DFT results

6H-silicon carbide, starting from P63mc structure 2; PET-OMAD-S (machine-learned potential); E − E_ZB: 1.54 meV/atom
GaP [R-3m]; r2SCAN; E − E_ZB: 149.9 meV/atom
wurtzite manganese mononitride; PBE (remark: doubtful: it includes the strain energy of another functional's geometry); E − E_ZB: 67.66 meV/atom
rock-salt cadmium sulfide, Pmmn before relaxation; PBEsol; E − E_ZB: 83.43 meV/atom
rock-salt AlAs [Fm-3m]; PET-OMAD-S (machine-learned potential); E − E_ZB: 203.5 meV/atom
ZnO [P63/mmc]; r2SCAN+D3(BJ); E − E_ZB: 288.9 meV/atom
orthorhombic aluminum antimonide (AlSb) [Cmcm]; PET-OMat-S (machine-learned potential); E − E_ZB: 174.2 meV/atom
tetragonal zinc selenide (ZnSe) [P4/nmm]; PBE+D3(BJ); E − E_ZB: 166.5 meV/atom
rock-salt indium phosphide [Fm-3m]; PET-MAD-S 1.6 (machine-learned potential); E − E_ZB: 273.5 meV/atom